{"formula": "WMoS₂Se₂", "sg": "No. 8", "case": "2D sheet, 2L", "xc": "r2SCAN+D3(BJ)", "mean distance to the nearest neighbour [Å]": 2.445, "height between the outermost atoms [Å]": 9.777, "mean spacing of the layers [Å]": 6.417}
{"formula": "K3Sb", "sg": "P63/mmc", "case": "(0001) surface, 10.7 Å film", "xc": "PBEsol", "mean distance to the nearest neighbour [Å]": 3.526, "distance between the film's outermost nuclei [Å]": 8.842, "shortest distance between two atoms [Å]": 3.477}
{"formula": "tantalum(III) nitride (TaN)", "case": "slab model of the (11-20) surface, around 9 angstroms thick, outermost tantalum swapped out for tungsten", "xc": "PBEsol", "mean distance to the nearest neighbour [Å]": 2.131, "height between the outermost atoms [Å]": 7.030, "distance from a replaced site to the nearest atom of the rest of the film [Å]": 2.028}
{"formula": "ZrTiSi4", "sg": "Amm2", "case": "(010) surface, 5.4 Å film", "xc": "PBE", "mean distance to the nearest neighbour [Å]": 2.519, "distance between the film's outermost nuclei [Å]": 3.899, "shortest distance between two atoms [Å]": 2.370}
{"formula": "zirconium titanate (ZrTiO₄)", "sg": "No. 4", "case": "(0 0 1) face, 10.1 Å thick layer", "xc": "PBEsol", "mean distance to the nearest neighbour [Å]": 1.962, "distance between the film's outermost nuclei [Å]": 9.306, "shortest distance between two atoms [Å]": 1.885}
{"formula": "TiTaSi₄(0 1 0) surface", "sg": "No. 11", "case": "7.1 Å thick layer", "xc": "LDA", "mean distance to the nearest neighbour [Å]": 2.449, "distance between the film's outermost nuclei [Å]": 5.559, "shortest distance between two atoms [Å]": 2.353}
{"formula": "VMn₃O₈", "sg": "No. 166", "case": "2D sheet, 2L", "xc": "PBE+D3(BJ)", "mean distance to the nearest neighbour [Å]": 1.919, "height between the outermost atoms [Å]": 6.525, "mean spacing of the layers [Å]": 4.598}
{"formula": "zincblende gallium(III) antimonide(1 1 0) surface", "sg": "No. 216", "case": "4.3 Å thick layer", "xc": "PBEsol", "mean distance to the nearest neighbour [Å]": 2.607, "distance between the film's outermost nuclei [Å]": 2.754, "shortest distance between two atoms [Å]": 2.607}